Calculated properties

When the (100) facet of rubidium copper hafnium telluride RbCuHfTe$_3$ (P2$_1$/m) is calculated with r2SCAN, the E$_{vac}$ − E$_{VBM}$ is 4.1 eV.
We ran r2SCAN+D4 on the (0001) facet of Bi$_2$SeS$_2$ (R-3m) and found that its E$_{vac}$ − E$_{VBM}$ is 6.4 eV.
We ran r2SCAN on the (100) facet of chalcopyrite SnBeP$_2$ and found that its E$_{vac}$ − E$_{VBM}$ is 5.5 eV.
When the (001) facet of KAsO$_3$ (P-1) is calculated with r2SCAN, the E$_{vac}$ − E$_{VBM}$ is 7.0 eV.
We ran r2SCAN on the (100) surface of Ga2Al4O9 (C2/m) and found that its E$_{vac}$ − E$_{VBM}$ is 7.1 eV.
We ran r2SCAN on the (010) facet of Al$_2$GaNa$_4$Ge$_3$O$_{12}$Br (Cc) and found that its E$_{vac}$ − E$_{VBM}$ is 6.2 eV.
When the (31-1) facet of calcium manganese oxide Ca$_2$Mn$_3$O$_8$ (C2/m) is calculated with r2SCAN, the E$_{vac}$ − E$_{VBM}$ is 5.8 eV.
When the (001) facet of KPO$_2$F$_2$ (Pnma) is calculated with r2SCAN, the E$_{vac}$ − E$_{VBM}$ is 7.4 eV.
When the (0001) facet of Nd$_2$GeBr$_2$ (P-3m1) is calculated with r2SCAN+rVV10 (remark: 4f levels left out), the E$_{vac}$ − E$_{VBM}$ is 4.9 eV.
We ran r2SCAN on the (0001) facet of calcium nickel palladium oxide CaNiPd$_3$O$_8$ (R-3m) and found that its E$_{vac}$ − E$_{VBM}$ is 3.3 eV.
We ran r2SCAN on the (001) facet of SiP$_4$O$_{12}$ (Pbcn) and found that its E$_{vac}$ − E$_{VBM}$ is 9.5 eV.
We ran r2SCAN+rVV10 on the (110) facet of B3 AlAs and found that its E$_{vac}$ − E$_{VBM}$ is 5.6 eV. In experiments on AlAs (F-43m), the ionisation energy is 6 eV.